r2SCAN+rVV10 run on clean (0001)-oriented α-Al2O3 surface, N atom (bonded to 2 H and C, and to Al of the surface) of intact adsorbed MeNH2, surface concentration Γ = 0.73 nm⁻² finished: interatomic distance between bonded N and H atoms = 1.02 angstrom, interatomic distance between bonded N and C atoms = 1.49 angstrom, distance from adsorbate N to the bonded surface Al atom = 1.96 angstrom, z coordinate relative to the highest non-hydrogen atom of the slab without adsorbate = 2.3 angstrom
r2SCAN+rVV10 run on Ru(0001)-(2×2) with 0.25 ML of O in hcp sites, N atom (bonded to 2 H and C, and to Ru of the surface) of intact adsorbed MeNH2, surface concentration Γ = 0.99 nm⁻² finished: interatomic distance between bonded N and H atoms = 1.02 angstrom, interatomic distance between bonded N and C atoms = 1.48 angstrom, distance from adsorbate N to the bonded surface Ru atom = 2.21 angstrom, z coordinate relative to the highest non-hydrogen atom of the slab without adsorbate = 1.0 angstrom
r2SCAN+rVV10 run on α-cristobalite SiO2(101) with 4.9 NH2 per nm², surface N atom (bonded to H and Si, and to Al of the adsorbate; level with the adsorbate-free surface's top heavy atom) beside the adsorbed product of the step N-H* + AlCl3 → N-AlCl2* + HCl, coverage 0.61 per nm² (remark: one of several forms of this termination; the surface is metastable, as it has a lower form; the product may have lower forms) finished: interatomic distance between bonded N and H atoms = 1.01 angstrom, interatomic distance between bonded N and Si atoms = 1.69 angstrom, nitrogen–aluminum bond distance to the adsorbate = 1.81 angstrom
r2SCAN+rVV10 run on uncovered (111) face of platinum, N atom (bonded to 2 H and C) of intact adsorbed aniline, surface concentration Γ = 0.94 nm⁻² finished: interatomic distance between bonded N and H atoms = 1.01 angstrom, interatomic distance between bonded N and C atoms = 1.35 angstrom, z coordinate relative to the highest non-hydrogen atom of the slab without adsorbate = 2.9 angstrom